First-principles data

Zr3VS8 [R-3m], sheet, 1 layer by LDA -> net magnetic moment 0.08 μB/atom
β-BiF3(100), 6.5 Å film by HSE06 -> surface energy 0.38 J/m2
tetragonal Sc3PdAg2 [P4/mmm] by r²SCAN -> density of states within about 0.2 eV of the Fermi level 0.718 states/eV per atom
orthorhombic Li4CuNBr2(100) [Immm], 7.3 Å film by WC -> ionization energy 3.36 eV